r²SCAN predicts that Ti4CBi2N (space group P-3m1, No. 164) has an occupation n_6p per Bi atom of 3.4, a normalized first moment of the occupied Bi 6p projected density of states about E_F of -3.66 eV, an occupation n_2p per N atom of 4.2 and a normalized first moment of the occupied N 2p projected density of states about E_F of -5.40 eV.
r²SCAN+rVV10 gives C10H17Cl3CuN4O (space group P-1, No. 2) an occupation n_2p per N atom of 3.3, a VBM-referenced center of mass of the occupied N 2p partial DOS of -6.04 eV, an occupation n_1s per H atom of 0.6, a VBM-referenced center of mass of the occupied H 1s partial DOS of -5.60 eV, an occupation n_3d per Cu atom of 9.3 and a VBM-referenced center of mass of the occupied Cu 3d partial DOS of -2.03 eV.
r²SCAN predicts that TaV5W4 (space group P4/mmm, No. 123) has an occupation n_5d per Ta atom of 4.1, a normalized first moment of the occupied Ta 5d projected density of states about E_F of -1.86 eV, an occupation n_3d per V atom of 3.9, a normalized first moment of the occupied V 3d projected density of states about E_F of -1.54 eV, an occupation n_5d per W atom of 5.1 and a normalized first moment of the occupied W 5d projected density of states about E_F of -2.18 eV.
r²SCAN predicts that Zr2Mn3Ga (space group P63/mmc, No. 194) has an occupation n_4d per Zr atom of 3.1, a normalized first moment of the occupied Zr 4d projected density of states about E_F of -1.62 eV, an occupation n_3d per Mn atom of 5.6, a normalized first moment of the occupied Mn 3d projected density of states about E_F of -2.57 eV, an occupation n_4s per Ga atom of 1.3 and a normalized first moment of the occupied Ga 4s projected density of states about E_F of -7.00 eV.